[harmonic transition-state theory on RPBE//rev-vdW-DF2] the reaction SiH3CH3* → SiH2CH3* + H* on Si-terminated PtSi(011) (axes b < a < c) precovered with 7.6 F per nm², 1.58 nm² cell (remark: the surface itself rearranges; the layer rearranges into a lower form than its reference; an adsorbed state may be short-lived; the layer has a lower arrangement that the search missed; the saddle has no imaginary mode on a rigid slab; counts from the reactant's rearranged layer; the top may be too high, as its layer is in a higher form than the reactant's; may include a further rebuilding of the surface): log10 of the reverse rate coefficient in s⁻¹ per surface site at 300 °C, for unit coverages of the reacting species = 8.6
[binary-encounter-Bethe (BEB) theory on G0W0 levels//ωB97X-D3(BJ)] gaseous InCp, name: (cyclopentadienyl)indium (remark: this method missed its lab check): total electron-impact ionization cross section at the peak = 17.0 Å²
[rev-vdW-DF2] hydroxylated α-cristobalite SiO₂(101) (single silanols, 4.9 OH/nm²), band of the bend of OH bonded to Si (mixed with the Si-O stretch of OH bonded to Si; motion of the slab's own bonds; the lower in wavenumber of 2 such; 2 modes per cell) at the reacting site before the step Zn-O-H* + HfCl4 → Zn-O-HfCl3* + HCl (earlier: ZnMe2 binds at O-H and loses Me as CH4, then H2O replaces the grafted group's Me with OH, releasing CH4), 1.6 nm² supercell (remark: not checked against measurements): surface-normal component of the infrared intensity per cell = 13 km/mol
[PBEsol ΔSCF on r2SCAN geometries] metal-insulator-metal stack (amorphous HfO₂, Ti₃AlC(001) electrodes), O atom (bonded to 1 Ti at 2.00 Å and 2 Hf at 2.00 to 2.04 Å; 4.1 Å from the defect's centre; 2.0 Å into the amorphous HfO2 from the electrode's outer plane) at a C vacancy (2.0 Å into the electrode from the electrode's outer plane) in a stack (remark: atoms' shifts narrowly missed their lab check; one small model of the interface; the stack's own moments are left out; the oxide's binding energies are probably too high): Fermi-level-referenced O 1s binding energy (calibrated with one measured line) = 530.95 eV
[rev-vdW-DF2] Mo(s) formation from Mo(C₆H₆)₂(g) and 12 HCOOH(g) with 24 CO(g) and 18 H₂(g) as by-products (remark: this method missed its lab check, putting depositions too far uphill): ΔEel for the reaction = 28.23 eV, reaction free energy at 200 °C with each gas at 1 bar = 3.97 eV, reaction free energy at 300 °C with each gas at 1 bar = -0.10 eV, reaction free energy at 400 °C with each gas at 1 bar = -4.19 eV
[r2SCAN+rVV10] non-crystalline MgSiO₃, reaction Si-O + H2 → Si-H + H-O of one molecule with one Si-O bond, one typical bond, r(Si–O) = 1.68 Å, CN(attacked Si) = 4 O, CN(leaving O) = 2 Si + 1 Mg, θ at O = 90°, 154° relative to the bond (remark: a learned potential made the glass; other bonds change too): ZPVE contribution to the reaction energy ΔEr (w.r.t. the gas-phase reactant and guest-free glass) = 0.28 eV
[LAK on r2SCAN geometries] a-InGaZnO (In:Ga:Zn = 1:3:6), O atom (bonded to 1 Ga and 3 Zn at 1.86 to 2.11 Å), sample 8, generated by quenching, no defect introduced (remark: such values missed their lab check; a learned potential made the glass): C_Q(¹⁷O) = -2.11 MHz
[HSE06 on r2SCAN geometries] amorphous InGaZnO₄ (a-InGaZnO₄), O atom (bonded to 1 In, 1 Ga and 2 Zn; 3.38 Å from the defect) at an O vacancy with one H 2.4 Å away (charge -1; as H on metal; the missing O was bonded to 3 In and 1 Ga; the metals nearest to the vacant site are Ga at 1.4 Å, In at 1.9 Å, In at 2.1 Å, In at 2.5 Å and Ga at 3.4 Å) (remark: such values missed their lab check; a learned potential made the glass; it may ionize in a larger cell; metals trap two of the electrons, and in HSE06 such forms are almost never as stable as charge +1): C_Q(¹⁷O) = 2.90 MHz